Computed values

charge-compensated Al-doped tetragonal Hf0.25Zr0.75O2 (P42/nmc) with Al on 6.25% of cation sites and vacancies on 1.56% of O sites (fully relaxed Zr23Hf7Al2O63 supercell, one special quasi-random structure) was studied in GGA-PBEsol (remark: the same calculation in r2SCAN+rVV10 missed its lab check; the cell is held, and may deform if free), where its mean static permittivity (at fixed strain) equals 53.3, its lowest principal static permittivity (at fixed strain) equals 20.2, its middle principal static permittivity (at fixed strain) equals 50.3 and its highest principal static permittivity (at fixed strain) equals 89.2.
polar orthorhombic (Pca21) HfO2 with Sr on 3.12% of the cation sites and W on 3.12% of the cation sites (stress-free, one quasi-random Hf30SrWO64 cell) was studied in GGA-PBEsol, where its mean static permittivity (at fixed strain) equals 23.5, its static permittivity along the long axis a (at fixed strain) equals 21.0, its static permittivity along b (at fixed strain) equals 26.0 and its static permittivity along the polar axis c (at fixed strain) equals 23.7.
the Ruddlesden–Popper (RP) compound Sr5Ti4O13 ((001) film clamped to the lattice of LaNiO3, space group Ccce, the ideal Ruddlesden-Popper cell's axes a ≤ b, single domain at 0 K and fixed strain) was studied in DFT-LDA (remark: the same calculation in r2SCAN+rVV10 missed its lab check), where its mean static permittivity equals 71.0, its static permittivity normal to the film equals 66.5, its static permittivity along a equals 73.3, its static permittivity along b equals 73.3 and its static permittivity along c equals 66.5.
Within r2SCAN+rVV10, polar o-HfO2 co-doped on the cation sublattice with Ca (6.25%) and Ta (12.5%) (fully relaxed Hf26Ta4Ca2O64 supercell, one special quasi-random structure) (remark: the atoms moved further after the cell was relaxed, which leaves some stress) is found to have a mean static permittivity (at fixed strain) of 22.7, a static permittivity along the long axis a (at fixed strain) of 20.0, a static permittivity along b (at fixed strain) of 25.0 and a static permittivity along the polar axis c (at fixed strain) of 23.2.
Within GGA-PBEsol, the P21/c monoclinic phase of Hf0.5Zr0.5O2 with Ca dopants on 3.12% of cation sites and W co-dopants on 3.12% (fully relaxed Hf15Zr15CaWO64 supercell, one special quasi-random structure) is found to have a mean static permittivity (at fixed strain) of 20.0, a lowest principal static permittivity (at fixed strain) of 16.3, a middle principal static permittivity (at fixed strain) of 20.9 and a highest principal static permittivity (at fixed strain) of 22.8.
Within DFT-LDA, charge-compensated Mg-doped tetragonal HfO2 (P42/nmc) with Mg on 6.25% of cation sites and vacancies on 3.12% of O sites (in-plane cell vectors of the polar phase's (001) plane scaled by -2% biaxial strain, own orientation of lowest energy, one special quasi-random Hf30Mg2O62 cell) (remark: the same calculation in r2SCAN+rVV10 missed its lab check; the tetragonal cell is distorted, and is tetragonal only on average) is found to have a mean static permittivity (at fixed strain) of 28.8, a static permittivity normal to the film (at fixed strain, with its fourfold axis along the film's normal) of 20.8, a lowest principal static permittivity (at fixed strain) of 20.5, a middle principal static permittivity (at fixed strain) of 30.5 and a highest principal static permittivity (at fixed strain) of 35.5.
Within HSE06 hybrid DFT, monoclinic (P21/c) HfO2 with S on 3.12% of the anion sites (unstrained Hf32O62S2 supercell) is found to have a mean static permittivity (at fixed strain) of 18.0, a lowest principal static permittivity (at fixed strain) of 15.2, a middle principal static permittivity (at fixed strain) of 18.6 and a highest principal static permittivity (at fixed strain) of 20.2.
polar ZrO2 (Pca2_1, No. 29) with 12.5% Al occupancy of the cation positions, the dopants grouped on adjoining sites and 3.12% of the O positions left empty to compensate (unstrained Zr28Al4O62 supercell) was studied in r2SCAN+rVV10, where its mean static permittivity (at fixed strain) equals 29.0, its static permittivity along the long axis a (at fixed strain) equals 20.4, its static permittivity along b (at fixed strain) equals 27.9 and its static permittivity along the polar axis c (at fixed strain) equals 38.8.
an anatase TiO2/GeO2 (100) superlattice (2 and 2 cation planes in turn, stress-free, space group Pmna, the ideal anatase cell's axes, single domain at 0 K and fixed strain) was studied in GGA-PBEsol (remark: the same calculation in r2SCAN+rVV10 missed its lab check), where its mean static permittivity equals 23.5, its static permittivity normal to the layers equals 22.0, its static permittivity along a equals 22.0, its static permittivity along b equals 30.0 and its static permittivity along c equals 18.6.
charge-compensated Ba-doped tetragonal Hf0.75Zr0.25O2 (P42/nmc) with Ba on 6.25% of cation sites and vacancies on 3.12% of O sites (fully relaxed Hf23Zr7Ba2O62 supercell, one special quasi-random structure) was studied in r2SCAN+rVV10 (remark: this method missed its lab check; the tetragonal cell is distorted, and is tetragonal only on average; linear only in small fields), where its mean static permittivity (at fixed strain) equals 28.6, its lowest principal static permittivity (at fixed strain) equals 23.2, its middle principal static permittivity (at fixed strain) equals 28.4 and its highest principal static permittivity (at fixed strain) equals 34.3.
Within DFT-LDA, (La, Li) co-doped CaTiO3 perovskite (1 La and 1 Li on Ca sites per 8 f.u.) (most stable configuration found, fully relaxed, Pm symmetry, pseudocubic a ≤ b ≤ c, clamped single-domain values at 0 K) (remark: the same calculation in r2SCAN+rVV10 missed its lab check; the perovskite cell's tilts and polarity may come from its cation order; the cell is polar, so this may be a frozen ferroelectric's response; r2SCAN+rVV10 overestimates undoped CaTiO3's permittivity) is found to have a mean static permittivity of 103, a static permittivity along a of 108, a static permittivity along b of 147 and a static permittivity along c of 54.9.
Within DFT-LDA, (In, Nb) co-doped BaTiO3 perovskite (1 In and 1 Nb on Ti sites per 8 f.u.) (energetically preferred among the configurations studied, no residual stress, space group No. 8 (Cm), a ≤ b ≤ c (pseudocubic), monodomain at 0 K with strain held fixed) (remark: the same calculation in r2SCAN+rVV10 missed its lab check; the cell is polar, so this may be a frozen ferroelectric's response) is found to have a mean static permittivity of 71.3, a static permittivity along a of 89.2, a static permittivity along b of 89.2 and a static permittivity along c of 35.6.
Within GGA-PBEsol, perovskite SrZrO3 with 2 Sc substituting for Zr and 1 O vacancy per 8 formula units (most stable configuration found, fully relaxed, Pm symmetry, pseudocubic a ≤ b ≤ c, clamped single-domain values at 0 K) (remark: the same calculation in r2SCAN+rVV10 missed its lab check; the cell is polar, so this may be a frozen ferroelectric's response) is found to have a mean static permittivity of 31.5, a static permittivity along a of 35.1, a static permittivity along b of 30.0 and a static permittivity along c of 29.5.
polar orthorhombic (Pca21) ZrO2 with Sc on 6.25% of the cation sites and Cl on 3.12% of the anion sites (stress-free, one quasi-random Zr30Sc2O62Cl2 cell) was studied in r2SCAN meta-GGA, where its mean static permittivity (at fixed strain) equals 26.8, its static permittivity along the long axis a (at fixed strain) equals 22.8, its static permittivity along b (at fixed strain) equals 28.0 and its static permittivity along the polar axis c (at fixed strain) equals 29.6.
Pca21-phase Hf0.5Zr0.5O2 doped with 12.5% La and 6.25% Ti (cation-site basis) and containing 3.12% compensating O vacancies (O-site basis) (fully relaxed Hf13Zr13La4Ti2O62 supercell, one special quasi-random structure) was studied in r2SCAN meta-GGA, where its mean static permittivity (at fixed strain) equals 26.1, its static permittivity along the long axis a (at fixed strain) equals 22.7, its static permittivity along b (at fixed strain) equals 26.1 and its static permittivity along the polar axis c (at fixed strain) equals 29.7.
monoclinic (P21/c) Hf0.75Zr0.25O2 with Gd on 12.5% of the cation sites and compensating vacancies on 3.12% of the O sites (stress-free, one quasi-random Hf21Zr7Gd4O62 cell) was studied in r2SCAN meta-GGA, where its mean static permittivity (at fixed strain) equals 18.3, its lowest principal static permittivity (at fixed strain) equals 15.8, its middle principal static permittivity (at fixed strain) equals 18.8 and its highest principal static permittivity (at fixed strain) equals 20.3.